Calculated properties

AlN (aluminium nitride) in P6₃mc, cleavage along a (101̄0) plane doped with Zn at Al sites, wurtzite (B4), planar density of Zn: 1.62 at./nm² (1 per 4 planar primitive cells), electrically neutral cell, cut through the 1.79 Å interlayer gap, termination: Al and N on both sides, Zn in the crystal, pre-cleavage by r²SCAN → Bader charge on Zn 1.10 e, d_min(Zn-N) 1.979 Å, magnetic moment on the Zn atom 0.08 Bohr magnetons, dilation normal to the plane of the sheet 0.04 Å
AlMo₃ in Pm3̄n, vacancy-mediated migration of La, on the Mo sublattice, in a pair with one Mo vacancy by r²SCAN → Q_Bader(La), lowest-energy state 0.84 e, m_La, lowest-energy state 0 Bohr magnetons, ground-state relaxation volume 6.6 Å3, d_min(La-Al) in the lowest-energy configuration 2.78 Å, d_min(La-Mo) in the lowest-energy configuration 2.90 Å